First-principles data

C₁₆H₁₈Cs₂N₄O₁₂V₂ (P1̄) | r²SCAN+rVV10 | average phonon frequency of the Cs atoms: 60 cm-1 | average phonon frequency of the V atoms: 387 cm-1 | average phonon frequency of the C atoms: 877 cm-1 | average phonon frequency of the O atoms: 425 cm-1 | average phonon frequency of the N atoms: 722 cm-1 | average phonon frequency of the H atoms: 1668 cm-1
η-carbide W₄Ni₂C | DFT (r2SCAN) | average phonon frequency of the W atoms: 144 cm-1 | average phonon frequency of the Ni atoms: 227 cm-1 | average phonon frequency of the C atoms: 649 cm-1
PrRuSi₂ (P2₁/m) | DFT (r2SCAN) | average phonon frequency of the Pr atoms: 117 cm-1 | average phonon frequency of the Ru atoms: 189 cm-1 | average phonon frequency of the Si atoms: 299 cm-1
SrCu₂O₂ (I4₁/amd) | DFT (r2SCAN) | average phonon frequency of the Sr atoms: 126 cm-1 | average phonon frequency of the Cu atoms: 161 cm-1 | average phonon frequency of the O atoms: 399 cm-1
CaSnI4 (C2/m) | r²SCAN+rVV10 | average phonon frequency of the Ca atoms: 162 cm-1 | average phonon frequency of the Sn atoms: 80 cm-1 | average phonon frequency of the I atoms: 70 cm-1
La₂Ti₂O₇ (C2/m) | DFT (r2SCAN) | average phonon frequency of the La atoms: 132 cm-1 | average phonon frequency of the Ti atoms: 375 cm-1 | average phonon frequency of the O atoms: 384 cm-1
Ga₇Te₁₀ (R32) | r²SCAN+rVV10 | average phonon frequency of the Ga atoms: 160 cm-1 | average phonon frequency of the Te atoms: 104 cm-1
AgAsSeS (Pm) | DFT (r2SCAN) | average phonon frequency of the Ag atoms: 59 cm-1 | average phonon frequency of the As atoms: 151 cm-1 | average phonon frequency of the Se atoms: 125 cm-1 | average phonon frequency of the S atoms: 204 cm-1
HfSnSe₄ (C2/m) | r²SCAN+rVV10 | DOS-weighted average phonon frequency ωav: 130 cm-1 | Debye temperature from the first moment of the phonon density of states: 249 K | largest phonon DOS gap: 0 cm-1 | zero-point energy: 24.1 meV per atom | cv at 298 K: 0.235 J/g·K
SrPuO₄ (C2/m) | DFT (r2SCAN) | average phonon frequency of the Sr atoms: 154 cm-1 | average phonon frequency of the Pu atoms: 152 cm-1 | average phonon frequency of the O atoms: 394 cm-1
Ti2Ni2InSb (I-42d) | DFT (r2SCAN) | average phonon frequency of the Ti atoms: 222 cm-1 | average phonon frequency of the Ni atoms: 211 cm-1 | average phonon frequency of the In atoms: 146 cm-1 | average phonon frequency of the Sb atoms: 154 cm-1
Cd₂ZnSe₃ (Imm2) | r²SCAN+rVV10 | average phonon frequency of the Cd atoms: 101 cm-1 | average phonon frequency of the Zn atoms: 142 cm-1 | average phonon frequency of the Se atoms: 153 cm-1
defect chalcopyrite CdAl₂Se₄ (I4̄) | r²SCAN+rVV10 | average phonon frequency of the Cd atoms: 100 cm-1 | average phonon frequency of the Al atoms: 314 cm-1 | average phonon frequency of the Se atoms: 149 cm-1
Y2AlVO6 (P21/c) | r²SCAN+U | average phonon frequency of the Y atoms: 184 cm-1 | average phonon frequency of the Al atoms: 415 cm-1 | average phonon frequency of the V atoms: 320 cm-1 | average phonon frequency of the O atoms: 445 cm-1
CaNb₃O₆ (Immm) | DFT (r2SCAN) | average phonon frequency of the Ca atoms: 214 cm-1 | average phonon frequency of the Nb atoms: 230 cm-1 | average phonon frequency of the O atoms: 433 cm-1
CaGa₂As₂O₇ (R32) | DFT (r2SCAN) | average phonon frequency of the Ca atoms: 189 cm-1 | average phonon frequency of the Ga atoms: 254 cm-1 | average phonon frequency of the As atoms: 236 cm-1 | average phonon frequency of the O atoms: 442 cm-1
AsP₃ (Cm) | r²SCAN+rVV10 | average phonon frequency of the As atoms: 163 cm-1 | average phonon frequency of the P atoms: 283 cm-1
hexagonal V₂N | DFT (r2SCAN) | average phonon frequency of the V atoms: 276 cm-1 | average phonon frequency of the N atoms: 595 cm-1
Cu2FeSiSe4 (I-42m) | DFT (r2SCAN) | average phonon frequency of the Cu atoms: 124 cm-1 | average phonon frequency of the Fe atoms: 166 cm-1 | average phonon frequency of the Si atoms: 344 cm-1 | average phonon frequency of the Se atoms: 161 cm-1
C4H8CuF2N2O2 (P21/c) | r²SCAN+rVV10 | average phonon frequency of the N atoms: 689 cm-1 | average phonon frequency of the H atoms: 1690 cm-1 | average phonon frequency of the Cu atoms: 194 cm-1 | average phonon frequency of the C atoms: 845 cm-1 | average phonon frequency of the O atoms: 452 cm-1 | average phonon frequency of the F atoms: 240 cm-1
RbSm3F10 (Fm-3m) | DFT (r2SCAN) | average phonon frequency of the Rb atoms: 76 cm-1 | average phonon frequency of the Sm atoms: 156 cm-1 | average phonon frequency of the F atoms: 272 cm-1
CaSnF6 (R-3) | DFT (r2SCAN) | average phonon frequency of the Ca atoms: 237 cm-1 | average phonon frequency of the Sn atoms: 223 cm-1 | average phonon frequency of the F atoms: 283 cm-1
Cr₂AlC (R3m) | DFT (r2SCAN) | average phonon frequency of the Cr atoms: 274 cm-1 | average phonon frequency of the Al atoms: 277 cm-1 | average phonon frequency of the C atoms: 606 cm-1
Ba₂Cu₂O₃ (C2/m) | DFT (r2SCAN) | average phonon frequency of the Ba atoms: 96 cm-1 | average phonon frequency of the Cu atoms: 173 cm-1 | average phonon frequency of the O atoms: 352 cm-1
RbLiCrO₄ (P31c) | DFT (r2SCAN) | average phonon frequency of the Rb atoms: 76 cm-1 | average phonon frequency of the Li atoms: 414 cm-1 | average phonon frequency of the Cr atoms: 447 cm-1 | average phonon frequency of the O atoms: 424 cm-1
Sr₂GeO₄ (P2₁/c) | DFT (r2SCAN) | average phonon frequency of the Sr atoms: 137 cm-1 | average phonon frequency of the Ge atoms: 303 cm-1 | average phonon frequency of the O atoms: 404 cm-1
W₂Se₃S (P6̄m2) | r²SCAN+rVV10 | average phonon frequency of the W atoms: 168 cm-1 | average phonon frequency of the Se atoms: 204 cm-1 | average phonon frequency of the S atoms: 324 cm-1
NaCd₂Zn₂P₃ (R3̄m) | DFT (r2SCAN) | average phonon frequency of the Na atoms: 144 cm-1 | average phonon frequency of the Cd atoms: 91 cm-1 | average phonon frequency of the Zn atoms: 139 cm-1 | average phonon frequency of the P atoms: 250 cm-1
BaSc₂S₄ (Pnma) | DFT (r2SCAN) | average phonon frequency of the Ba atoms: 97 cm-1 | average phonon frequency of the Sc atoms: 203 cm-1 | average phonon frequency of the S atoms: 227 cm-1
MgCd₂Se₂S (Cmc2₁) | r²SCAN+rVV10 | average phonon frequency of the Mg atoms: 255 cm-1 | average phonon frequency of the Cd atoms: 99 cm-1 | average phonon frequency of the Se atoms: 146 cm-1 | average phonon frequency of the S atoms: 241 cm-1
CdZn₇Se₈ (F4̄3m) | DFT (r2SCAN) | average phonon frequency of the Cd atoms: 110 cm-1 | average phonon frequency of the Zn atoms: 143 cm-1 | average phonon frequency of the Se atoms: 159 cm-1
L12 Fe₃Ge | DFT (r2SCAN) | average phonon frequency of the Fe atoms: 206 cm-1 | average phonon frequency of the Ge atoms: 182 cm-1